Computed values

PBEsol gives orthorhombic GaS (gallium(II) sulfide) in Pnnm, #58 a min. optical phonon freq. at Γ (imag. as negative) of 62.39 1/cm, an average ε_∞ of 7.391 and a static refractive index n(0) averaged over directions of 2.719. In the lab, GaS (P63/mmc) shows a refractive index of 2.715 (at 633 nm). In the lab, GaS (hexagonal, P63/mmc) shows an electronic permittivity of 5.3 (along c).